DFT results

An O atom (bonded to 1 In and 3 Zn; to 1 In and 4 Zn without the defect; 2.61 Å from the defect) at an O vacancy (charge +2; the missing O was bonded to 1 In and 4 Zn; nearest metals Zn at 2.0 Å, Zn at 2.0 Å, In at 2.3 Å, Zn at 2.8 Å and Zn at 2.9 Å) in amorphous In-Zn oxide (In:Zn = 1:3) was studied in r2SCAN (remark: such values missed their lab check; a learned potential made the glass), where its ¹⁷O quadrupolar coupling constant C_Q equals -2.13 MHz and its electric field gradient asymmetry parameter equals 0.68.
Within HSE06-D3(BJ)//r2SCAN+rVV10, the reaction AsH3(g) → AsH2* + H* (dissociative adsorption) at the two atoms of one dimer (bare Ge and bare Ge) on silicon (001) with a three-layer germanium overlayer and a clean (2×1) surface (lateral cell area of 2.36 nm²) (remark: not checked against measurements) is found to have an adsorption energy of the reactant before it reacts (negative values mean binding) of -1.01 eV and a product energy referenced to the separated reactants of -1.83 eV.
The etch step CCl4(g) → CCl2 (on 1 O) + 2 Cl (each on 1 Ti) (CCl4 breaking its C-Cl bond) on adsorbate-free rutile-type TiO2(110) (A = 1.15 nm² per surface cell) was studied in HSE06-D3(BJ)//r2SCAN+rVV10 (remark: not checked against measurements; sensitive to the slab's thickness), where its ΔE_ads before reaction (negative if bound) equals -0.82 eV and its energy of reaction, separated reactants to product equals -2.81 eV.
wurtzite AlN with Be on 4.17% of the cation sites and O on 4.17% of the anion sites (zero external stress, random alloy modelled by one Al46Be2N46O2 SQS) was studied in r2SCAN (remark: the same calculation in r2SCAN+rVV10 missed its lab check), where its εxx^∞ (x ⊥ c) equals 4.12 and its ε∞ parallel to c equals 4.30.